{"compound": "amorphous InGaZnO4 (cooled at 3 K/ps)", "system": "O atom (bonded to 1 In, 1 Ga and 1 Zn; to 2 In, 1 Ga and 1 Zn without the defect; 2.92 Å from the defect) at an O vacancy (charge +2; the missing O was bonded to 1 In, 1 Ga and 1 Zn; nearest metals Zn at 2.3 Å, Zn at 2.8 Å, Ga at 3.0 Å, Ga at 3.0 Å and In at 3.2 Å)", "method": "HSE06 on r²SCAN geometries", "remark": "such values missed their lab check; a learned potential made the glass", "oxygen-17 quadrupolar coupling C_Q [MHz]": 5.82}